* reaction Ni(Me-amd)* → Ni(CH3NC(CH2)NCH3)* + H* on Si-terminated NiSi2(111), Me-amd: N,N'-dimethylacetamidinate: harmonic transition-state theory on RPBE//rev-vdW-DF2 decadic logarithm of the forward rate coefficient in s⁻¹ at 200 °C -4.9, decadic logarithm of the forward rate coefficient in s⁻¹ at 300 °C -2.0, decadic logarithm of the forward rate coefficient in s⁻¹ at 400 °C 0.1, lg(k_rev/s⁻¹) at 300 °C, site-normalised, unit coverages 8.7
* a-SiO2/a-InGaZnO4 stack, Ga atom (bonded to 4 O at 1.83 to 1.90 Å; 2.4 Å from the defect's centre; 6.0 Å into the amorphous InGaZnO4 from the interface) at an O vacancy with added H (charge +3; 6.3 Å into the amorphous InGaZnO4 from the interface) in a stack: r2SCAN ΔSCF on HSE06 geometries (remark: atoms' shifts narrowly missed their lab check; one small model of the interface; includes a wider rearrangement of the stack; atoms move off their sites; the passivant doesn't stay bonded at the defect) gallium 2p binding energy minus its average over the interior of the amorphous InGaZnO4 lacking the defect 0.62 eV
* amorphous InGaZnO4 with 6.9 OH/nm², reaction O-H* + SiMe3(NMe2) → O-SiMe3* + HNMe2 (SiMe3(NMe2) = (dimethylamino)trimethylsilane), 1.16 nm² cell, gas at 10 Pa: transition-state theory on rev-vdW-DF2//r2SCAN+rVV10 (remark: this method missed its lab check on sticking probabilities; one patch of a glass that a learned potential made; the slab has a lower form) log10 of the net turnover frequency in s⁻¹ at 150 °C, neglecting competing reactions -0.8, log10 of the net turnover frequency in s⁻¹ at 250 °C, neglecting competing reactions -1.2, log10 of the net turnover frequency in s⁻¹ at 350 °C, neglecting competing reactions -1.4, log10 of the net turnover frequency in s⁻¹ at 450 °C, neglecting competing reactions -1.5
* amorphous In-Ga oxide (In:Ga = 1:5), O atom (bonded to 1 In and 2 Ga; 2.46 Å from the defect) at an O vacancy holding two H (charge +2; as one H on metal and a hydroxyl; the missing O was bonded to 1 In and 3 Ga; nearest metals Ga at 1.9 Å, Ga at 2.2 Å, Ga at 2.3 Å, In at 2.5 Å and Ga at 3.6 Å): DFT-r2SCAN (remark: such values missed their lab check; a learned potential made the glass) ¹⁷O quadrupole coupling constant (C_Q) 5.12 MHz, EFG tensor asymmetry 0.28
* SiO2(101) (α-cristobalite, single SiOH: 4.9 nm⁻²), Zn atom (in Cl3HfOZn; bonded to O, and to O of the surface) of the adsorbed product of the step Zn-O-H* + HfCl4 → Zn-O-HfCl3* + HCl (earlier: ZnMe2 binds at O-H and loses Me as CH4, then H2O replaces the grafted group's Me with OH, releasing CH4), coverage 0.61 per nm²: PBEsol ΔSCF on r2SCAN+rVV10 geometries (remark: its lab check passed, but had no case like this; its calibration, in a metal, may not carry over; the product may have lower forms) EB(Zn 2p3/2) (adsorbate-free surface E_vac = 0, calibrated to one experimental line) 1028.12 eV
* fcc Au, N in an interstitial position (N_i), in the lowest form on its migration path: RPBE (remark: the same calculation in PBEsol missed its lab check) elastic dipole P, with Pij = P δij (positive for expansion of the host) 11.1 eV
* an isolated pair of neutral He and Ar atoms, lowest electronic state found, classical scattering by the repulsive part of the potential, by centre-of-mass energy: scalar-relativistic CCSD(T) (remark: the same calculation in r2SCAN missed its lab check on noble gases' repulsion below 80 eV) momentum transfer cross-section σmt at a collision energy of 100 eV 1.28 Å², momentum transfer cross-section σmt at a collision energy of 300 eV 0.566 Å², momentum transfer cross-section σmt at a collision energy of 1000 eV 0.191 Å², momentum transfer cross-section σmt at a collision energy of 3000 eV 0.0552 Å²
* bis(N,N'-diisopropylacetamidinato)nickel adsorbed on bare Cu(111), coverage 0.67 per nm², intact: vdW-DF2 (remark: the same calculation in r2SCAN+rVV10 missed its lab check) energy of adsorption, negative when adsorption is favorable -1.00 eV
* amorphous Al2O3 with 7.2 OH per nm², butanal adsorbed, 1.11 nm² cell: r2SCAN+rVV10 (remark: not checked against measurements; includes a surface proton's move; one patch of a glass that a learned potential made; the slab has a lower form) molecular adsorption energy, E(surface + molecule) − E(surface) − E(molecule) -1.20 eV
* zinc-blende Ge0.5Si0.5, Fe at the Ge position (Fe_Ge), ordered model, neutral: DFT-PBEsol (remark: from a small supercell, whose images affect the defect strongly) Fe-Si bond length (4 nearest Si atoms) 2.23 Å, Fe–Si stretching force constant for the 4 nearest Si neighbors 8.7 eV/Å²
* In-Ga-Zn oxide (amorphous, 5:1:3 metal atomic ratio), O atom (bonded to 3 In and 1 Zn; to 2 In and 1 Zn without the defect; 3.54 Å from the defect) at an O vacancy (charge +2; the missing O was bonded to 4 In; nearest metals In at 2.1 Å, In at 2.4 Å, In at 2.5 Å, In at 2.6 Å and Zn at 3.7 Å): HSE06 on r2SCAN geometries (remark: such values missed their lab check; a learned potential made the glass) ¹⁷O quadrupole coupling constant (C_Q) 2.76 MHz
* CaF2 surface with (111) orientation, reaction Ca(hfac)* + F* + Hhfac(g) → Ca(hfac)2* + HF(g) at a top Ca atom (originally bonded to 7 F), 1.52 nm² cell: HSE06-D3(BJ)//r2SCAN+rVV10 (remark: not checked against measurements) ligand uptake energy (negative = exothermic) -0.06 eV
* In-Ga-Zn oxide (amorphous, 4:1:1 metal atomic ratio), O atom (bonded to 2 In and 1 Ga at 1.86 to 2.14 Å), defect-free, quenched sample 4: LAK on r2SCAN geometries (remark: such values missed their lab check; a learned potential made the glass) ¹⁷O quadrupole coupling constant (C_Q) 5.07 MHz
* beryllium-doped ZnO, rocksalt phase, doping level 16.7% of cation sites, stress-free, one quasi-random Zn40Be8O48 cell: r2SCAN+rVV10 effective coordination number of Zn 5.6, d_mean(Zn), bond length 2.105 Å, effective coordination number of Be 3.4, d_mean(Be), bond length 1.627 Å, effective coordination number of O 4.0, d_mean(O), bond length 1.926 Å
* monoclinic ZrO2 [P21/c, No. 14], Sn at the Zr position (Sn_Zr), neutral: DFT-r2SCAN shortest Sn–O interatomic distance 2.04 Å, Sn–O stretching force constant for the nearest O atom 8.5 eV/Å², separation of tin from its 2nd nearest neighbouring oxygen atom 2.06 Å, Sn–O stretching force constant for the 2nd nearest O atom 7.4 eV/Å², separation between tin and its 3rd closest neighbouring oxygen atom 2.11 Å, Sn–O stretching force constant for the 3rd nearest O atom 5.1 eV/Å²
* perovskite-structured CaTiO3, (110) film clamped to the lattice of SrRuO3, space group Pna21, pseudocubic axes a ≤ b: r2SCAN+rVV10 (remark: this method missed its lab check; the cell is polar, so this may be a frozen ferroelectric's response; r2SCAN+rVV10 missed a lab check of how strain shifts anatase's soft mode) ω_soft (E ∥ a) 104 cm^-1, soft phonon frequency for polarization along b 104 cm^-1, ω_soft (E ∥ c) 93 cm^-1, a-axis soft-mode contribution normalized to the a-axis ionic dielectric constant 0.53, soft-mode fraction of the ionic dielectric constant along b 0.53, soft-mode fraction of the ionic dielectric constant along c 0.15
* carbon interstitial in an asymmetric Σ27 CSL boundary of fcc rhodium, misorientation angle 35.4°, boundary planes (1 -4 1)/(-11 -4 5), site ranked 1 of 129 from the most stable by a learned potential, 1.09 solute atoms per nm²: DFT-r2SCAN (remark: not checked against measurements) energy of segregation from the most favorable bulk Rh site (negative for exothermic segregation) -1.20 eV
* wurtzite ZnO [P63mc], Mg on Zn's site next to a vacancy of Zn, charge 0, spin 1, about C1 symmetry, nucleus: Zn with 4 O at 1.93 to 2.01 Å, 3.97 Å from the atom with the most spin: PBEsol on HSE06 geometries (remark: the isotropic part lacks core polarization) isotropic part of the zinc-67 hyperfine coupling -7.27 MHz, Zn-67 anisotropic HFCC A_dip (A∥ = A_iso + 2A_dip) 1.07 MHz
* adlayer of atomic H on Al/Cu-terminated θ-CuAl2(101), 1.41 nm² cell: rev-vdW-DF2 (remark: the surface itself rearranges; lies above a mixture of thinner and denser layers in rev-vdW-DF2) work function at an adsorbate density of 10.7 nm⁻² 4.50 eV, average QTAIM (Bader) charge per adsorbate at 10.7 nm⁻² -0.69 e, work function at an adsorbate density of 12.8 nm⁻² 4.51 eV, average QTAIM (Bader) charge per adsorbate at 12.8 nm⁻² -0.69 e
* a-GaZnO (Ga:Zn = 1:5), Zn atom (bonded to 4 O; 3.79 Å from the defect) at an O vacancy (charge 0; the missing O was bonded to 4 Zn; nearest metals Zn at 1.4 Å, Zn at 1.9 Å, Zn at 1.9 Å, Ga at 3.3 Å and Zn at 3.5 Å): DFT-r2SCAN (remark: not checked against measurements; a learned potential made the glass; with the core hole its sign may differ) initial-state Zn 1s core-level shift (CLS) from the mean Zn binding energy in the defect-free film -0.06 eV, initial-state ΔBE(Zn 1s) vs. the same atom without the defect -0.19 eV
* rock salt AlN with Ga on 83.3% of the cation sites, stress-free, one quasi-random Ga40Al8N48 cell: r2SCAN+rVV10 effective coordination number of Ga 6.0, d_mean(Ga), bond length 2.098 Å, effective coordination number of Al 6.0, d_mean(Al), bond length 2.057 Å, effective coordination number of N 6.0, d_mean(N), bond length 2.090 Å
* a-GaZnO (Ga:Zn = 5:1), O atom (bonded to 4 Ga; 2.98 Å from the defect) at an O vacancy holding one H (charge -1; as H on metal; the missing O was bonded to 2 Ga and 1 Zn; nearest metals Ga at 1.2 Å, Ga at 1.8 Å, Zn at 2.5 Å, Ga at 3.3 Å and Ga at 3.3 Å): LAK on r2SCAN geometries (remark: such values missed their lab check; a learned potential made the glass; metals trap two of the electrons, and in HSE06 such forms are almost never as stable as charge +1) ¹⁷O quadrupole coupling constant (C_Q) 2.07 MHz
* Mo(110) covered with two pseudomorphic monolayers of Ag: r2SCAN+rVV10 (remark: the added element's arrangement is assumed) d-band centroid of outermost-layer Ag measured from the Fermi level -4.47 eV
* o-HfO2 (Pca2₁, polar), (111) film at 0% biaxial strain, uniform polarization reversal with the polar and spacer layers swapping roles: r2SCAN+rVV10 (remark: not checked against measurements; another path to the same state is lower) energy barrier to polarisation reversal, ΔEb 94.1 meV per formula unit